Calculated properties

DFT-HSE06 gives nitrogen vacancy (V_N) in the vicinity of the SiO2/GaN(1-100) interface (1.8-Å depth into GaN relative to interface 2, bonded to 4 Ga atoms) (remark: one site in one model; one charge is only metastable; the defect moves or rebonds away from this site; this method missed its lab check; includes rebonding) a total mass-weighted displacement, +1/-1 of 15.2 amu^½ Å.

PBE0-D3(BJ) gives the gas-phase reaction CuI → Cu + I an interatomic distance from copper to the iodine atom of the leaving ligand in the reactant of 2.343 Å, a total Mayer-Wiberg bond order to the leaving ligand of 0.83, a compliance-based force constant of the bond that breaks of 172 N/m, a Bader charge of the leaving ligand in the reactant of -0.39 e and an electronic dissociation energy to unrelaxed fragments of 296 kJ/mol.

B2GP-PLYP-D3(BJ)//ωB97X-D3(BJ) gives gaseous Ru(acac)(CO)2 (name: (acetylacetonato)dicarbonylruthenium) (remark: not checked against measurements) an IP_vert of 8.36 eV, an adiabatic ionization energy of 7.71 eV, a VEA of 2.19 eV, an adiabatic electron affinity (EA_a) of 2.39 eV and a vertical photodetachment energy of the anion of 2.50 eV.

harmonic transition-state theory on r²SCAN+rVV10//rev-vdW-DF2 predicts that POF3* → PF2O* + F* on Rh(111) (remark: the same calculation in rev-vdW-DF2 missed its lab check on barriers; no saddle, as the path falls straight to the products; the slab's lower magnetic state isn't used) has a log10 of the forward rate constant in s⁻¹ at 200 °C of 13.0, a log10 of the forward rate constant in s⁻¹ at 300 °C of 13.1, a log10 of the forward rate constant in s⁻¹ at 400 °C of 13.1, a log10 of the reverse rate constant in s⁻¹ at 300 °C, per site at unit coverages of 5.7 and a log10 of the reaction probability per gas-surface collision at 300 °C of 0.0.

PBEsol (partly with r²SCAN force constants) + T-matrix and Boltzmann transport gives the point defect H_N in wurtzite GaN (space group P63mc) (within the RTA at T = 300 K, neutral vacancy-interstitial-type complex with hydrogen off-center, concentration 1x10^20 cm^-3) (remark: the same calculation in r2SCAN missed its lab check; from a small supercell, whose images affect the defect strongly) a phonon frequency at 50% thermal conductivity accumulation of 2.1 THz and a phonon MFP at 50% thermal conductivity accumulation of 170 nm.

rev-vdW-DF2 on r²SCAN+rVV10 geometries gives one Ar atom in amorphous Ta2O5 (at one cell's bottleneck, in a ring of 5 Ta and 5 O atoms, centred 1.9 Å from the nearest atom of the undisturbed glass, closest contact Ar to O 2.65 Å) (remark: not checked against measurements; a learned potential made the glass) a permeation energy barrier ΔE_perm (top of the easiest pathway through the glass, with the free gas as zero) of 1.62 eV and a percolation barrier for diffusion through the glass, measured from the deepest site of 1.50 eV.

DFT-HSE06 gives the point defect F_i in zinc-blende BN (net charge +1 e) (remark: from a small supercell, whose images affect the defect strongly) a 2nd to 3rd shortest F–B interatomic distance of 2.01 Å and a F–B stretching force constant for the 2nd to 3rd nearest B atoms of 7.6 eV/Å².

PBEsol ΔSCF on HSE06 geometries gives an O atom (bonded to 2 Si at 1.61 to 1.62 Å with an angle of 131°; 3.4 Å from the defect's centre; 1.4 Å into the amorphous SiO2 from the interface) at a Si dangling bond (backed by three Si, a model of the Pb1 centre) (charge 0; spin moment 1 μB; 0.7 Å into the Si from the interface) in a stack of SiO2/Si(001) (remark: atoms' shifts narrowly missed their lab check; one small model of the interface) an O 1s initial-state shift with respect to the average binding energy in the interior of the amorphous SiO2 without the defect of -0.06 eV and a screening contribution to the O 1s binding-energy shift with respect to the average inside the a-SiO2 without the defect of -0.69 eV.

RPBE//rev-vdW-DF2 gives C2H2 adsorbed on Pt(111) (remark: the same calculation in rev-vdW-DF2 missed its lab check) a surface binding energy of the adsorbate, E_b (negative if bound) of -1.91 eV and an E_f (vs. CH4(g), H2(g)) of 2.63 eV.

transition-state theory on PBEsol with r²SCAN+rVV10's prefactor predicts that a single Ir adatom at an Al-substituted A-type step of Ir(111), with every second edge atom replaced by Al (remark: the same calculation in r2SCAN+rVV10 missed its lab check on barriers; the adatom is metastable, as it's lower once it enters or rearranges the surface; the added element's arrangement is assumed) has a step-edge diffusion hop rate per path along the lower side of the step at 25 °C of 1e-11 s⁻¹, a step-edge diffusion hop rate per path along the lower side of the step at 100 °C of 5.1e-07 s⁻¹, a step-edge diffusion hop rate per path along the lower side of the step at 250 °C of 0.12 s⁻¹ and a step-edge diffusion hop rate per path along the lower side of the step at 400 °C of 110 s⁻¹.

r²SCAN+rVV10 predicts that the etch step (*Ge)(*GeF)(*Si)SiF + HF(g) → (*Ge)(*Si)SiF2 + *GeHF (HF breaking the Si-Ge dimer bond) on Si0.5Ge0.5(100) (2×1) reconstruction with one F on each atom of the dimers (Si site with initial d(Si–F) = 1.59 Å, d(Si–Si) = 2.36 Å, d(Si–Ge) = 2.39, 2.47 Å, 1.22 nm² supercell) (remark: this method missed its lab check on barriers; one random arrangement of the alloy) has an activation energy E_a, referenced to the adsorbed state of 1.33 eV, a transition-state energy vs. reactants at infinite separation of 0.83 eV and a barrier height for the reverse reaction of 2.61 eV.

transition-state theory on optB88-vdW//r²SCAN+rVV10 gives the reaction O-H* + SiMe3(NHSiMe3) → O-SiMe3* + SiMe3(NH2) (SiMe3(NHSiMe3) = hexamethyldisilazane) on amorphous SiO2 surface with an OH density of 4.1 nm⁻² (supercell area 1.45 nm², p_gas = 10 Pa) (remark: not checked against measurements; one patch of a glass that a learned potential made; the reference surface relaxed to a lower form; the slab has a lower form) a base-10 logarithm of the product desorption rate constant in s⁻¹ at 250 °C of 11.4.

DFT-r2SCAN gives InP (space group F-43m) (under (110)[1-10] shear, all other stress components relaxed) (remark: this method missed its lab check; another distortion may set in much earlier) an ideal shear strength (ISS) taken as the first peak in true stress of 6.03 GPa and a ratio of ideal shear strength to shear modulus of 0.271.

ωB97M-V//ωB97X-D3(BJ) predicts that the gas-phase dissociation MoO2Cl2(NHMe2) → MoOCl2(NHMe2) + O (remark: not checked against measurements; a ground state's spin is unsure) has a ΔE_diss(0 K) of 5.30 eV.

DFT-r2SCAN predicts that an O atom (bonded to 1 In, 1 Ga and 1 Zn; 3.49 Å from the defect) at interstitial H (charge -1; as H on metal; nearest metals In at 1.8 Å, Zn at 1.8 Å, Ga at 2.8 Å, In at 2.9 Å and Zn at 3.0 Å) in a-InGaZnO (In:Ga:Zn = 4:2:3) (remark: such values missed their lab check; a learned potential made the glass; usually not the lowest form at this charge) has a nuclear quadrupole coupling constant C_Q of ¹⁷O of 5.35 MHz and an asymmetry parameter of the nuclear quadrupole interaction of 0.81.

r²SCAN+rVV10//rev-vdW-DF2 gives CO on Al-terminated θ-CuAl2(001) (remark: the same calculation in rev-vdW-DF2 missed its lab check on binding energies) a harmonic ΔG_ads at 200 °C, 10 Pa of 0.43 eV, a harmonic ΔG_ads at 300 °C, 10 Pa of 0.68 eV and a harmonic ΔG_ads at 400 °C, 10 Pa of 0.93 eV.

B2GP-PLYP-D3(BJ)//ωB97X-D3(BJ) gives gaseous Si(NMe2)2 (name: bis(dimethylamido)silicon) (remark: not checked against measurements) an IP_vert of 7.69 eV and an adiabatic ionization energy of 7.38 eV.

DFT-HSE06 gives a Si dangling bond (backed by three C) with added F near the interface of SiO2 on the polar faces of 4H-SiC (model 2) (0.8 Å into the 4H-SiC from interface 1, the Si face, (0001), of 4H-SiC against SiO2) (remark: one site in one model; the site was built around H, so may be tight; a lower structure may be missing; not checked against measurements) a reaction energy ΔE for passivation with F2 molecules as the atom reservoir (ΔE < 0 if exothermic, E_F at midgap in 4H-SiC) of -5.03 eV and a passivation reaction energy (negative if exothermic) from HF, releasing 1/2 H2 (Fermi level at mid-gap of 4H-SiC) of -2.12 eV.

binary-encounter-Bethe (BEB) theory on Hartree-Fock orbitals with an ωB97M-V threshold gives gaseous SiH3(OEt) (name: ethoxysilane) (remark: not checked against measurements) a peak total electron-impact ionisation cross-section of 10.7 Å² and an electron energy at the ionization cross section maximum of 76 eV.

HSE06 (partly with r²SCAN force constants) + T-matrix and Boltzmann transport predicts that Nb on Si's site in β-Si3N4 (space group P63/m) (charge +1, no free-carrier scattering, 1e20 defects/cm³, averaged over directions) (remark: the same calculation in r2SCAN missed its lab check on dopants that give free carriers; the defect's scattering is probably a little low; may not be converged in the phonon mesh; this method makes the pure crystal's conductivity far too high) has a lattice thermal conductivity κ_L at 300 K including only the force-constant perturbation of the defect of 116 W m⁻¹ K⁻¹.

DFT-HSE06 gives Zn on Pb's site in tetragonal PbTiO3 (space group P4mm) a shortest Zn–O bond length, q = 0 of 2.00 Å and a magnitude of the Zn displacement from its lattice site for defect charge 0 of 0.94 Å.

scalar-relativistic Hartree-Fock predicts that the isolated neutral F–Cs diatomic system (lowest potential curve found, separated-atom asymptote set to zero) (remark: not checked against measurements) has an E_int at R = 0.5 Å of 965.7 eV, an E_int at R = 0.6 Å of 559.7 eV, an E_int at R = 0.7 Å of 347.1 eV, an E_int at R = 0.8 Å of 218.2 eV, an E_int at R = 0.9 Å of 133.5 eV and an E_int at R = 1 Å of 80.81 eV.

r²SCAN+rVV10 gives a coherent epitaxial Ti film on Nb(110) (2-layer film) a Φ of 4.11 eV, a minimum interatomic distance between the first monolayer and substrate Nb of 2.87 Å, an abs(m_s) per atom in the topmost layer, Hirshfeld partitioning of 1.35 μ_B and a top-layer d-band center, ε_d − E_F of 1.33 eV.

r²SCAN-D4//PBE0-D3(BJ) gives the gas-phase reaction SiHMe3 → SiMe3 + H a bond dissociation enthalpy at 298 K of 375.7 kJ/mol.